Simulation summary

Compound	Space group	System	Theory	Remark	Result
hydroxylated monoclinic ZrO$_2$ ($\bar{1}$11) facet with 4.5 μ-OH groups per nm²	-	O atom (in C5H9O2; bonded to C, and to Zr of the surface; accepting an H bond from O; one of 2 alike) of reacted tBuCOOH (split into C5H9O2 (on Zr) and H (on O)), coverage = 0.75/nm2	r2SCAN+rVV10	other products may be lower	bonded O–C distance 1.26 Å; O–Zr bond length to the surface 2.32 Å; H-to-acceptor distance in the hydrogen bond received from oxygen 1.89 Å; Δz above the uppermost heavy atom of the adsorbate-free surface 0.7 Å
a-InGaO (In:Ga = 1:1)	-	O atom (bonded to 3 In and 1 Ga; 2.67 Å from the defect) at an O vacancy holding one H (charge +1; as H on metal; the missing O was bonded to 3 In and 1 Ga; nearest metals Ga at 1.9 Å, In at 2.2 Å, In at 2.5 Å, In at 2.8 Å and In at 3.2 Å)	r2SCAN meta-GGA	such values missed their lab check; a learned potential made the glass	¹⁷O C_Q -1.40 MHz; η$_Q$ 0.79
single Rh adatom at an Ti-substituted A-type step of Rh(111), with every second edge atom replaced by Ti	-	-	transition-state theory on RPBE with PBEsol's prefactor	the same calculation in r2SCAN+rVV10 missed its lab check on barriers; the added element's arrangement is assumed	k$_{hop}$,down per path (T = 25 °C) 43 s⁻¹; k$_{hop}$,down per path (T = 100 °C) 6100 s⁻¹; k$_{hop}$,down per path (T = 250 °C) 1.7e+06 s⁻¹; k$_{hop}$,down per path (T = 400 °C) 4e+07 s⁻¹
NH$_2$O⁻-induced splitting of the Si–N bond of the water-solvated silicon nitride cluster Si(OH)$_3$-NHSiH$_3$	-	extra explicit waters: 3, etchant: 1 M, mechanism: associative	PBE0-D3(BJ)/SMD//B3LYP-D4	this method missed its lab check; the change with temperature is unreliable; ωB97M-V's Si-N barriers are far below those from measured etch rates	log10 k (Eyring, per bond, k in s⁻¹, 80 °C, 1 M etchant) 4.0
dissociative electron capture by gaseous AlCl(NH₂)₂ to give Al(NH₂)₂ + Cl⁻	-	-	ωB97M-V//ωB97X-D3(BJ)	not checked against measurements	thermochemical threshold E$_{th}$(0 K) 1.78 eV
amorphous Si3N4 with 4.3 F and 4.3 NH per nm²	-	full inhibitor layer of aniline (bound by aniline → C6H6N* + H*, opening a bond of the surface), 1.16 nm² cell, 3.4 molecules per nm²	optB88-vdW//r2SCAN+rVV10	r2SCAN+rVV10 missed its lab check on layers' densities and losses; one patch of a glass that a learned potential made; the slab has a lower form; this layer may not form	mean reaction energy per molecule -1.31 eV; ΔE$_r$ of re-attaching the weakest-held molecule -1.13 eV
an intermediate of the gas-phase ligand exchange WO2Cl2 + BH3 → WH(O)2Cl + BH2Cl	-	singlet, with both the old and the new bonds	ωB97M-V//ωB97X-D3(BJ)	not checked against measurements	enthalpy minus the summed enthalpies of the isolated reactants, all at 298 K -41.8 kJ/mol
dissociation of adsorbed CH$_3$NHCH into adsorbed CH$_3$NHC and H on Cu(111)	-	-	rev-vdW-DF2	not checked against measurements	ΔE$_{rxn}$ (species adsorbed separately) 0.09 eV
wurtzite-type AlN with scandium substituted on 25% of the cation sites	-	(0001) thin film, 0% epitaxial strain, one Al$_{36}$Sc$_{12}$N$_{48}$ SQS supercell, lowest unconstrained path found for ferroelectric switching of 48 f.u.	DFT-LDA	not checked against measurements	ΔE$_{sw}$ (switching barrier) 75.9 meV per formula unit
monoclinic HfO$_2$	P2$_1$/c, no. 14	Si substituting for Hf neighboring W substituting for Hf ($\mathrm{Si_{Hf}}$–$\mathrm{W_{Hf}}$), charge +2, C1 symmetry, atom: the defect's Si, with 4 O as neighbours	r2SCAN meta-GGA	-	Einstein frequency along the stiffest axis (all other atoms fixed) 638 cm^-1; single-atom vibrational frequency along the axis of intermediate stiffness with all other atoms frozen 605 cm^-1; lowest vibrational wavenumber from the single-atom partial Hessian (all other atoms frozen) 511 cm^-1
diamond cubic Si	Fd-3m	interstitial H, in its lowest form at each charge	HSE06 hybrid DFT	-	minimum eigenvalue of the elastic dipole tensor P(q = +1), electron chemical potential at the VBM (positive for a defect that expands the host) 4.2 eV; elastic dipole tensor, middle principal component, q = +1, E$_F$ at VBM, positive if the defect expands the lattice 4.2 eV; most positive principal value of the elastic dipole tensor for charge state +1, Fermi level pinned at the VBM (positive for an expansive defect) 8.7 eV
H$_3$O⁺-mediated Ga–As bond hydrolysis in Ga(OH)$_2$(H$_2$O)–AsH$_2$ (GaAs cluster model) in aqueous solution	-	explicit solvation by 2 extra waters, 1 molar etchant, hydrolytic mechanism	r2SCAN-D4/SMD//B3LYP-D4	this method missed its lab check; the metal has fewer neighbors than in many solids, so may react far more easily than its film; the metal may hold too few waters; ωB97M-V's barriers on metals are below measured ones	ΔG‡(25 °C, largest rise from reactants or any earlier minimum) 59.8 kJ/mol; log10 k (Eyring, per bond, k in s⁻¹, 25 °C, 1 M etchant) 2.3
F on O's site in amorphous InGaZnO4	-	at an O site originally bonded to Zn at 1.97 Å, In at 2.06 Å, In at 2.20 Å, In at 2.21 Å	HSE06 hybrid DFT	a learned potential made the glass; not checked against measurements; one site in one model; the ion has left its site, so it's more like an interstitial near a neutral vacancy	charge-state transition level (-/+) under the CBM 0.02 eV
perovskite polymorph of CaTiO$_3$	-	(001) film clamped to the lattice of SrRuO3, space group Pmn21	DFT (PBEsol)	not checked against measurements	strain energy E$_{strain}$ relative to the zero-stress cell 56.7 meV per formula unit; average biaxial stress (+ tensile, − compressive) 5.7 GPa; biaxial misfit strain (+ tensile, − compressive) 2.53 %
Ni$_2$Si	Pnma, no. 62	(001) surface, outer planes as cut: Ni/Ni/Si/Ni at depths of 0.0/0.7/1.3/1.7 Å, axes: 5.0 × 3.7 × 7.0 Å	RPBE//rev-vdW-DF2	not checked against measurements	E$_{surf}$ (at mid-range chemical potentials) 2.02 J m⁻²
YWC$_2$	Pnma, no. 62	DFT-r2SCAN optimised structure, b$_0$ < a$_0$ < c$_0$	HSE06 + Boltzmann transport with a constant mean free path	the same calculation in r2SCAN missed its lab check; the mean Hall coefficient's sign depends on the scattering that is assumed; so anisotropic that a polycrystal's value can lie far from the mean	ordinary Hall coefficient for B ∥ a and ω$_{cτ}$ ≪ 1 at 295 K (R$_H$ < 0 for electrons) 0.404 ×10⁻¹⁰ m³/C; ordinary R$_H$ (B ∥ b, B → 0, 295 K) -12.1 ×10⁻¹⁰ m³/C; low-field ordinary R$_H$ (295 K, H ∥ c) 6.64 ×10⁻¹⁰ m³/C; direction-averaged ordinary low-field Hall coefficient R$_H$ at 295 K (negative for electrons) -1.69 ×10⁻¹⁰ m³/C
a-InZnO (In:Zn = 1:3)	-	Zn atom (bonded to 4 O; 2.63 Å from the defect) at interstitial H (charge +1; as a hydroxyl; nearest metals Zn at 2.3 Å, Zn at 2.4 Å, Zn at 2.4 Å, Zn at 2.6 Å and Zn at 2.6 Å)	LAK on r2SCAN geometries	such values missed their lab check; a learned potential made the glass	⁶⁷Zn NMR quadrupolar coupling parameter C_Q 10.9 MHz
SiMe3(OEt) adsorbed on bare monoclinic WO3(001)	-	coverage 0.92 per nm², reacted: split into SiC4H11O (on O) and CH3O (with O from the surface, unbound), 1 Si-C bond opened	r2SCAN+rVV10	not checked against measurements; electrons probably enter the slab's conduction band, so it's sensitive to the cell and method; other products may be lower	adsorption energy of the reacted state relative to the gas-phase molecule (negative if exothermic) -1.29 eV
gas-phase reaction Mo(CO)5(SMe2) → Mo(CO)5 + Me2S	-	-	ωB97M(2)//PBE0-D3(BJ)	this method missed its lab check	BDE_298 144.6 kJ/mol
4H-SiC	P63mc	S on C's site, on the hexagonal site of C, net spin 1 μB at charge +1 and 0 μB at charge 0	DD-r2SCAN	such barriers missed their lab check, and real ones can be far lower	electron capture barrier from Marcus theory (initial charge state +1) 0.00 eV; classical barrier for hole capture at charge state 0 (configuration-coordinate diagram) 2.46 eV
C15 CuBe$_2$	-	cell and coordinates from the r²SCAN meta-GGA	LAK	-	ballistic-limit conductance per cross-sectional area, current crossing the (001) plane 0.569 ×10¹⁵ S/m²; ballistic-limit conductance per cross-sectional area, current crossing the (110) plane 0.557 ×10¹⁵ S/m²; ballistic-limit conductance per cross-sectional area, current crossing the (111) plane 0.549 ×10¹⁵ S/m²
amorphous In-Ga-Zn oxide (In:Ga:Zn = 3:1:1)	-	In atom (bonded to 6 O at 2.10 to 2.61 Å), defect-free, quenched sample 3	r2SCAN with semicore states	such values missed their lab check, which had only other elements; a learned potential made the glass; the sign means little, as η is near 1	¹¹⁵In quadrupolar coupling constant C_Q 163 MHz
F-doped silicon oxide (SiOF) with 7 at.% F (amorphous Si$_{36}$F$_8$O$_{68}$ model)	-	reaction Si-F + HBr → Si-Br + HF of one molecule with one Si-F bond, at one 1.58 Å bond picked for a low transition state, with the attacked Si bonded to 1 F and 3 O, and the leaving F to 1 Si, before the molecule comes	r2SCAN+rVV10	the glass is a bond-switching model	net atomic charge on the attacked Si (Bader) 3.28 e; net Bader charge on the departing F -0.84 e
bare Ru(0001)	-	tricarbonyl(2,3-dimethylbutadiene)ruthenium adsorbed on a full inhibitor layer of butylphosphonic acid (bound by BuPO3H2 → PC4H10O3* + ½ H2; 5.7 per nm²), 1.57 nm² cell, gas at 10 Pa	transition-state theory on rev-vdW-DF2//r2SCAN+rVV10	not checked against measurements; the reference layer relaxed to a lower form; with estimated vibrations	log10 of the equilibrium fractional coverage by the intact molecule at 250 °C, ignoring reactions -10.1